formula; system; theory; remark; ¹⁷O QCC (C_Q) [MHz]
a-InGaZnO4 (low density, 4.75 g/cc); O atom (bonded to 1 In, 1 Ga and 1 Zn at 1.82 to 2.10 Å) (the lower in coupling of 2 such), undefected host, quenched structure no. 8; LAK on r2SCAN geometries; "such values missed their lab check; a learned potential made the glass"; 5.05